Computed values

## pseudomorphic V on the (111) surface of fcc Co
DFT (PBEsol) results
remark: the same calculation in r2SCAN+rVV10 missed its lab check on wetting; a layer relaxed to another structure in this method
energy of the substrate-capped first monolayer relative to the uncapped overlayer, per film atom: -0.35 eV